Simulation summary

When an aluminum substitutional on carbon (site 2 of 2) in SnC3O8 in C2 (1 in 6) is calculated with MACE-MPA-0 (machine-learned potential), the substitution energy is -5.61 eV.
When Ge6S3Se2Te in P3m1 is calculated with GGA-PBEsol, the lattice constant a is 3.884 Å and the lattice constant c is 19.39 Å.